Simulation summary

Within DFT (r2SCAN), the (010) surface of La3SnC in Pnma is found to have a surface energy of 0.8 J/m². Measurements on Bi2O3 (P21/c) find a density of 9.371 g/cm³ (α (bismite), 298 K, X-ray density). α-Bi2O3 in P21/c was studied in r2SCAN+U, where its density equals 9.27 g/cm³ and its energy above competing phases equals -44 meV/atom.